DFT results

| Compound | System | Method | Minimum Ta–Al separation [Å] | Expansion normal to the boundary relative to the clean boundary [Å] |
|---|---|---|---|---|
| Ta substituting for Sc at the Σ5 (210)[001] symmetric tilt grain boundary in L12 Al3Sc | 0.89 solute atoms per nm² | r2SCAN | 2.74 | 0.02 |